Computed values

orthorhombic Ni₅SnAs₂ in Immm by DFT-r2SCAN -> elastic tensor component C11 218 GPa, elastic tensor component C12 130 GPa, elastic tensor component C13 127 GPa, elastic tensor component C22 223 GPa, elastic tensor component C23 126 GPa, elastic tensor component C33 253 GPa
monoclinic CaIn₂F₆ in C2/c by DFT-r2SCAN -> elastic tensor component C46 -1.7 GPa
tetragonal Ag₃AlTe₄ in I-42m by r2SCAN+rVV10 -> elastic tensor component C11 51.6 GPa, elastic tensor component C12 49.1 GPa, elastic tensor component C13 46.7 GPa, elastic tensor component C33 60.3 GPa, elastic tensor component C44 9.7 GPa, elastic tensor component C66 10.8 GPa
triclinic C₁₆H₁₆CdN₆O₈ in P-1 by r2SCAN+rVV10 -> elastic tensor component C24 19.9 GPa, elastic tensor component C25 -0.1 GPa, elastic tensor component C26 0.7 GPa, elastic tensor component C34 7.8 GPa, elastic tensor component C35 -2.5 GPa, elastic tensor component C36 1.8 GPa
orthorhombic CoZn₅ in Cmmm by DFT-r2SCAN -> elastic tensor component C11 141 GPa, elastic tensor component C12 106 GPa, elastic tensor component C13 110 GPa, elastic tensor component C22 144 GPa, elastic tensor component C23 73.2 GPa, elastic tensor component C33 151 GPa
Y3ScSn2C in Immm by DFT-r2SCAN -> elastic tensor component C44 35.5 GPa, elastic tensor component C55 32.8 GPa, elastic tensor component C66 63.5 GPa
monoclinic Mg₈Au₂Ga in C2/m by DFT-r2SCAN -> elastic tensor component C11 80.4 GPa, elastic tensor component C12 30.8 GPa, elastic tensor component C13 32.8 GPa, elastic tensor component C22 113 GPa, elastic tensor component C23 48.4 GPa, elastic tensor component C33 90.0 GPa
rhombohedral CaY₂SnO₆ in R3 by DFT-r2SCAN -> elastic tensor component C11 253 GPa, elastic tensor component C12 126 GPa, elastic tensor component C13 87.3 GPa, elastic tensor component C33 173 GPa, elastic tensor component C44 65.9 GPa, elastic tensor component C14 5.3 GPa
monoclinic Tl₂Pt₅S₆ in P2₁/c by DFT-r2SCAN -> elastic tensor component C46 1.7 GPa
AgCu2MgO2(SeO4)2 in P1 by DFT-r2SCAN -> elastic tensor component C11 90.9 GPa, elastic tensor component C12 41.8 GPa, elastic tensor component C13 47.7 GPa, elastic tensor component C22 88.1 GPa, elastic tensor component C23 47.8 GPa, elastic tensor component C33 80.2 GPa
triclinic Sr₆MgW₄O₁₈ in P1 by r2SCAN+U -> elastic tensor component C45 3.8 GPa, elastic tensor component C46 2.3 GPa, elastic tensor component C56 -4.0 GPa
cubic NaGdFeH₆ in F-43m by DFT-r2SCAN -> elastic tensor component C11 145 GPa, elastic tensor component C12 36.7 GPa, elastic tensor component C44 48.4 GPa
orthorhombic Zr₂PtCu in Amm2 by DFT-r2SCAN -> elastic tensor component C44 7.4 GPa, elastic tensor component C55 83.0 GPa, elastic tensor component C66 74.8 GPa
monoclinic CsBaNbS₄ in P2₁/m by r2SCAN+rVV10 -> elastic tensor component C11 21.0 GPa, elastic tensor component C12 8.1 GPa, elastic tensor component C13 13.2 GPa, elastic tensor component C22 41.2 GPa, elastic tensor component C23 9.7 GPa, elastic tensor component C33 33.2 GPa
monoclinic SrIrO₄ in C2/c by DFT-r2SCAN -> elastic tensor component C11 95.6 GPa, elastic tensor component C12 59.0 GPa, elastic tensor component C13 50.7 GPa, elastic tensor component C22 156 GPa, elastic tensor component C23 68.5 GPa, elastic tensor component C33 119 GPa
Cs2H6TeO6Cl2 in P21/c by DFT-r2SCAN -> elastic tensor component C11 28.7 GPa, elastic tensor component C12 14.3 GPa, elastic tensor component C13 12.9 GPa, elastic tensor component C22 35.8 GPa, elastic tensor component C23 10.2 GPa, elastic tensor component C33 31.6 GPa